compound & symmetry & system & functional & remark & result \\
\hline
cross-layer V_S–V_S divacancy in free-standing monolayer 1T-SnS2 & - & - & dielectric-dependent range-separated hybrid r2SCAN & a charge is only barely stable; such values missed their lab check & (−/2−) defect level above the top of the valence band 3.55 eV; (−/2−) defect level below the bottom of the conduction band 0.04 eV; ε(-1/-2) vs. vacuum -4.48 eV \\
amorphous Ta2O5 with 4.7 OH/nm² & - & inhibitor layer of ethanol (bound by EtOH + OH* → C2H5O* + H2O), 1.27 nm² surface unit cell & rev-vdW-DF2//r2SCAN+rVV10 & r2SCAN+rVV10 missed its lab check on layers' densities and losses; one patch of a glass that a learned potential made; the slab has a lower form & differential adsorption reaction energy per molecule, 0 → 0.8 molecules/nm² (negative = exothermic) -0.31 eV; differential adsorption reaction energy per molecule, 0.8 → 1.6 molecules/nm² (negative = exothermic) -0.33 eV; differential adsorption reaction energy per molecule, 1.6 → 2.4 molecules/nm² (negative = exothermic) -0.33 eV; differential adsorption reaction energy per molecule, 2.4 → 3.1 molecules/nm² (negative = exothermic) -0.28 eV; differential adsorption reaction energy per molecule, 3.1 → 3.9 molecules/nm² (negative = exothermic) -0.28 eV; differential adsorption reaction energy per molecule, 3.9 → 4.7 molecules/nm² (negative = exothermic) 0.17 eV \\
a free-standing (-101) film of 8 cation layers cut from monoclinic (P21/c) HfO2 & - & in-plane lattice relaxed, with areas as cut, bare & r2SCAN+rVV10 & not checked against measurements & ECN of cation layer 1 from each surface, averaged over the two sides 5.1; ECN of cation layer 2 from each surface, averaged over the two sides 6.9; ECN of cation layer 3 from each surface, averaged over the two sides 6.7; ECN of cation layer 4 from each surface, averaged over the two sides 6.8 \\
HfZrO4 & Pc & Al on Zr's site next to N on O's site, an ordered alloy, in its lowest form at each charge & HSE & not checked against measurements & relaxation volume in charge state +1 with the Fermi level at the valence band maximum 1.3 Å³; relaxation volume ΔV_rel of the +1 charge state, Fermi energy at the conduction band edge 3.0 Å³ \\
tetragonal BaTiO3 & - & B at an interstitial site (B_i), optimal growth conditions for doping, B at -0.6 eV on a chemical-potential scale where the pure element is 0 & r2SCAN with HSE06 band edges & the perfect host is probably unstable at 0 K; a lower state may be missing; not checked against measurements & E_form at the VBM (q = +3) -6.67 eV; midgap formation energy -1.71 eV \\
Si & - & vacancy–Te complex (VSi–TeSi), charge +1, spin 1/2, about Cs symmetry, nucleus: Si with 4 Si at 2.36 Å, 3.81 Å from the atom with the most spin & DD-PBE0 on HSE06 geometries & - & Voronoi atomic spin population ρ 0.036 electrons \\
β-phase Si3N4(0001) covered by 6.0 OH and 6.0 NH per nm² & - & reaction O-H* + Ru(tmm)(CO)3 → O-Ru(CO)3(tmm·H)* (Ru(tmm)(CO)3 = tricarbonyl(trimethylenemethane)ruthenium) at a full inhibitor layer of bis(dimethylamino)dimethylsilane (bound by SiMe2(NMe2)2 + H* → SiC4H12N* + C2H7N; 2.0 per nm²), 1.50 nm² surface unit cell, gas-phase pressure of 10 Pa & transition-state theory on rev-vdW-DF2//r2SCAN+rVV10 & not checked against measurements; a structure isn't fully relaxed; from a constrained structure, not a true saddle; the slab has a lower form; with estimated vibrations & log10 of the surface reaction rate constant relative to the adsorbed state, k in s⁻¹, T = 250 °C -26.9 \\
gaseous Ta(SH) & - & name: (sulfanyl)tantalum & ωB97X-D3(BJ) & a ground state's spin is unsure & Ta Hirshfeld charge 0.13 e; q_Hirshfeld(SH) -0.13 e; Hirshfeld Nα − Nβ for the Ta atom 1.92; Hirshfeld spin population on the sulfanyl ligand 0.08 \\
Ta2Se3 (tantalum selenide) & P2_1/m, monoclinic & r2SCAN-optimized geometry with lattice parameters b < a < c & HSE06 + Boltzmann transport with a constant relaxation time & the same calculation in r2SCAN missed its lab check on Hall coefficients for a constant mean free path; a component's sign depends on the scattering that is assumed; so anisotropic that a polycrystal's value can lie far from the mean & ordinary RH at 295 K (low-field limit, directional average, negative if electron-like) 3.25 ×10⁻¹⁰ m³/C \\
gaseous Rh(N2)⁻ & - & singlet, anion of: (dinitrogen)rhodium & ωB97M-V//ωB97X-D3(BJ) & - & triplet energy relative to the singlet (without ZPE) 0.19 eV \\
dried amorphous SiO2, with strained, exposed Si and 1.4 free OH per nm² & - & surface O atom (bonded to Si, and to Si of the adsorbate; level with the adsorbate-free surface's top heavy atom) beside reacted SiPh(OMe)3 (split into C8H11O2Si (on O) and CH3O (on Si)), coverage 0.69 per nm² & r2SCAN+rVV10 & one small patch, and a learned potential made the glass; the surface is metastable, as it has a lower form; other products may be lower & oxygen–silicon bond length 1.60 Å; bond length between surface O and adsorbate Si 1.63 Å \\
the Σ3 (0001) twin boundary in corundum Al2O3 & - & - & r²SCAN & not checked against measurements & GBE (grain boundary energy) 0.724 J/m^2; grain boundary expansion (excess volume per unit area) 0.07 Å \\
gaseous ZnEt(OiPr)⁺ & - & doublet, cation of: ethyl(isopropoxo)zinc & ωB97X-D3(BJ) & - & Zn Hirshfeld charge 0.64 e; charge on the ethyl moiety from Hirshfeld population analysis -0.04 e; Hirshfeld charge on the isopropoxide ligand 0.40 e; Hirshfeld Nα − Nβ for the Zn atom 0.03; Hirshfeld spin density on the ethyl group -0.01; Hirshfeld fragment spin of the propan-2-olato ligand 0.98 \\
bare Ru(0001) & - & N atom (bonded to N, and to 3 Ru of the surface) of intact adsorbed N2O, coverage 0.99 per nm² & r2SCAN+rVV10 & at best metastable, as a reacted form is lower & d(N–N) 1.36 Å; minimum N–Ru bond distance to the substrate 1.99 Å; maximum N–Ru bond distance to the substrate 2.09 Å; height h above the top non-H atom of the adsorbate-free slab 1.3 Å \\
N on O's site in amorphous In-Ga-Zn oxide (In:Ga:Zn = 1:3:2) & - & at an O site originally bonded to Ga at 1.84 Å, Zn at 1.88 Å, In at 2.22 Å & HSE06 (relaxed in HSE06) & a learned potential made the glass; not checked against measurements, and a related check on crystals missed; one site in one model & O vacancy filling energy relative to ½N2 (q = 0 empty, q = -1 filled, EF at the CBM, negative if exothermic) -0.60 eV; O vacancy filling energy relative to ½N2 (q = +2 empty, q = -1 filled, EF at the CBM, negative if exothermic) -1.53 eV \\
gas-phase reaction Al(CH3CH(CH3)O)(CH3)2 + cyclo[CH2SiH2CH2SiH2] → Al(CH2SiH2CH2SiH2CH3)(CH3CH(CH3)O)(CH3) & - & second reactant: a molecular model of a carbosilane ring of two Si; surface modeled: a low-k organosilicate & PBE0-D3(BJ)//ωB97X-D3(BJ) & not checked against measurements; the new group bends back onto the metal, which a surface may not allow & heat of reaction ΔH at 298 K -120.0 kJ/mol \\
gadolinium and titanium co-doped monoclinic HfO2 (P21/c) on 6.25% and 3.12% of cation sites respectively, with 1.56% of O sites vacant for charge compensation & - & zero stress, one Hf29Gd2TiO63 special quasirandom structure (SQS) & DFT-LDA & - & mean strain-clamped static permittivity, electronic plus ionic 17.6; smallest principal static relative permittivity, strain-clamped 14.9; intermediate principal value of the clamped static dielectric tensor 18.1; ε_max^S (static, largest principal value) 19.9 \\
amorphous InGaZnO4 & - & O atom (neighbours Ga at 1.83 Å (which has 3 O), Ga at 1.92 Å (5 O), Zn at 1.92 Å (4 O); 3.72 Å from the defect) at an O vacancy holding one H (charge 0; as H on metal; the missing O was bonded to 1 Ga and 2 Zn; nearest metals Zn at 1.9 Å, Ga at 1.9 Å, Zn at 2.2 Å, Ga at 2.8 Å and Zn at 2.9 Å) & r²SCAN & a learned potential made the glass; the structure isn't a minimum in HSE06; this form is never the stable one in HSE06 & spin-up minus spin-down s-electron count in the atomic PAW sphere 0.004 electrons; p component of the local spin magnetization in the PAW sphere 0.075 electrons \\
Mo(110)-(2×1) with 0.5 ML of O in threefold hollow sites & - & C atom (in C2H5Zn; bonded to 2 H, C and Zn) of reacted ZnEt2 (split into C2H5Zn (on Mo) and C2H5 (on Mo)), adsorbate coverage of 0.89 per nm² & PBEsol ΔSCF on r2SCAN+rVV10 geometries & its lab check passed, but had no case like this; other products may be lower & C 1s core-level binding energy (CLBE, Fermi-level reference, aligned to one measured peak) 283.30 eV \\
vicinal 4H-SiC(0001) surface with bilayer steps and H termination & - & reaction SiH4(g) + H* → SiH3* + H2(g) (exchange with a surface group; the molecule's Si atom gives one of its own H atoms to the leaving group, and takes the surface's) at a surface C atom at a step's edge, surface cell area 2.62 nm² & ωB97M-V//r2SCAN+rVV10 & not checked against measurements & adsorption energy before reaction (negative if bound) -0.25 eV; reaction energy with both reactants and products at infinite separation 0.33 eV; product-complex energy relative to the separated reactants (products adsorbed, not yet desorbed) 0.29 eV; desorption energy of the volatile product 0.03 eV \\
step c-[CH2CH2CH2CH2CH2CH2CH2CH2](ad) → c-[CH2CH2CH2CH2CH2CH2CH2CH](ad) + H(ad) on the Si-terminated (011) facet of IrSi (b < a < c) & - & - & harmonic transition-state theory on RPBE//rev-vdW-DF2 & the reactant is unbound in this method, so this means little & 200 °C forward rate constant, log10(k/s⁻¹) 2.3; 300 °C forward rate constant, log10(k/s⁻¹) 4.0; 400 °C forward rate constant, log10(k/s⁻¹) 5.3 \\
LuOs2Si2 & I4/mmm & r2SCAN structure & r2SCAN with spin–orbit coupling & - & areal ballistic conductance for transport normal to the (001) plane 0.655 ×10¹⁵ S/m²; areal ballistic conductance for transport normal to the (100) plane 0.568 ×10¹⁵ S/m²; areal ballistic conductance for transport normal to the (110) plane 0.539 ×10¹⁵ S/m²; areal ballistic conductance for transport normal to the (101) plane 0.585 ×10¹⁵ S/m²; areal ballistic conductance for transport normal to the (111) plane 0.541 ×10¹⁵ S/m² \\
surface dissociation step CCHCHC(ad) → 2 CHC(ad) on IrAl(110), Al/Ir termination & - & - & rev-vdW-DF2 & - & C–C distance at the transition state (breaking bond) 2.20 Å; TS imaginary mode frequency with a frozen slab (absolute value) 363 cm-1; net charge on the adsorbate at the saddle point (Bader partitioning) -1.53 e; ΔE_ZPE‡ for the forward reaction -0.12 eV \\
CH2NH2* dissociation to CH2NH* + H* on the CoSi2(110) surface exposing both Co and Si & - & - & RPBE//rev-vdW-DF2 & not checked against measurements & ΔEr (each adsorbed species calculated separately) -0.03 eV \\